First-principles data

| Formula | Symmetry | Case | experimental value | Theory | Remark | Result |
|---|---|---|---|---|---|---|
| Ta4Cu2O11 | C2/c, monoclinic | - | - | r2SCAN | - | shear modulus 44 GPa; Young's modulus 124 GPa |
| PdOsLu | P-1, triclinic | - | - | r2SCAN | - | net moment 0.00 μB per atom |
| Pb8O7S | Pm, monoclinic | - | - | r2SCAN+rVV10 | - | volume 20.4 Å³ per atom |
| Al5N6 | Imm2 | - | - | r2SCAN | - | energy of formation -1.29 eV per atom |
| AgCaSrF5 | P4/nmm, tetragonal | - | - | r2SCAN | - | volume 14.4 Å³ per atom |
| AgSbSe | P21/c | - | - | r2SCAN+rVV10 | - | bulk modulus 48 GPa |
| FeVO3 | R-3 | start: HSE06 | - | G₀W₀@HSE06 | - | band gap by G0W0 from HSE06 1.64 eV; least direct gap within one spin by G0W0 from HSE06 1.81 eV; splitting of the conduction edge between the spins by G0W0 from HSE06 1.91 eV; splitting of the valence edge between the spins by G0W0 from HSE06 2.01 eV |
| Hf2PNSe | P-3m1, trigonal | - | - | r2SCAN+rVV10 | - | volume 18.9 Å³ per atom |
| NiY2SiO6 | P-1, triclinic | - | - | r2SCAN+U | - | volume 13.0 Å³ per atom |
| Tc3Ti5La8O28 | R-3m, rhombohedral | - | - | r2SCAN+U | - | density 6.04 g/cm³; energy above competing phases 35 meV/atom |
| BeSrRb2H6 | Pmc21, orthorhombic | - | - | r2SCAN | - | density 2.65 g/cm³; energy above competing phases 42 meV/atom; cohesive energy 2.52 eV/atom |
| NiBe3O5 | Cmc21, orthorhombic | - | - | r2SCAN | - | bulk modulus 218 GPa |
| Nb5N4 | Pm, monoclinic | - | - | r2SCAN | - | net moment 0.00 μB per atom |
| Sr4Rh2Se5F4 | Pc | no spin | - | r2SCAN | - | density 5.36 g/cm³; cohesive energy 4.65 eV/atom |
| Sr5O3 | P4/nmm, tetragonal | - | - | r2SCAN | - | largest atomic moment 0.05 μB; magnetisation 0.00 T; lead of parallel spins over the best other order 26 meV per magnetic atom |
| Ta5O7 | P4/mmm, tetragonal | - | - | r2SCAN+rVV10 | - | energy of formation -2.54 eV per atom |
| Fe2MnO4 | R3m, rhombohedral | - | Fe2MnO4 (spinel, Fd-3m): saturation moment per atom = 0.714 μB (0 K) | r2SCAN+U+rVV10 | - | net moment 0.00 μB per atom |
| YO | Fm-3m, cubic | - | - | r2SCAN | - | energy of formation -2.99 eV per atom |
| PdBaAs2 | Cmcm, orthorhombic | - | - | r2SCAN | - | energy of formation -0.93 eV per atom |
| Bi4Sn3Ba3 | P21/m, monoclinic | - | - | r2SCAN | - | density 7.03 g/cm³; energy above competing phases 52 meV/atom; cohesive energy 3.14 eV/atom; states at Fermi level 0.34 per eV per atom |
| Ge3Se7 | Cc | - | - | r2SCAN+rVV10 | - | volume 27.3 Å³ per atom |
| W4Fe2Mn7CoLi2O24 | P1, triclinic | - | - | r2SCAN+U | the magnetic order is undecided | largest atomic moment 4.12 μB; magnetisation 0.74 T; lead of parallel spins over the best other order -67.8 meV per magnetic atom |
| MoVScO7 | P21/c, monoclinic | - | - | r2SCAN+rVV10 | - | energy of formation -2.72 eV per atom |
| CuAs2 | P21/c, monoclinic | - | - | r2SCAN | - | bulk modulus 76 GPa |